DFT results

- Ti4CN3 in R-3m: GGA-PBEsol intrinsic resistivity at 300 K 15.7 micro-ohm cm
- PdNiSb in F-43m: GGA-PBEsol intrinsic resistivity at 300 K 9.8 micro-ohm cm
- Mg$_4$LaAl$_3$ in P4/mmm: r²SCAN intrinsic resistivity at 300 K 13.8 micro-ohm cm
- Hf$_4$AlSnC$_2$ in P$\bar{6}$m2: r²SCAN intrinsic resistivity at 300 K 17.1 micro-ohm cm
- Pd$_5$AgS in P4/mmm: r²SCAN intrinsic resistivity at 300 K 19.2 micro-ohm cm
- Y$_2$Sb in P4/nmm: GGA-PBEsol intrinsic resistivity at 300 K 44.2 micro-ohm cm
- Au in R$\bar{3}$m: GGA-PBEsol intrinsic resistivity at 300 K 2.9 micro-ohm cm [experiment: Au (Fm-3m): resistivity = 2.3 μΩ cm (298 K)]
- TiRuAl$_5$ in P4/mmm: r²SCAN intrinsic resistivity at 300 K 15.5 micro-ohm cm